{"formula": "RhCl₂ adsorbed on CO-precovered Rh(211) with 5.6 CO per nm²", "case": "cell cross-section 1.07 nm^2", "xc": "rev-vdW-DF2", "shortest adsorbate-surface Rh-Rh bond length [Å]": 2.61, "nearest surface Rh distance from adsorbate Cl [Å]": 2.40, "intra-adsorbate Rh–Cl bond length [Å]": 2.42}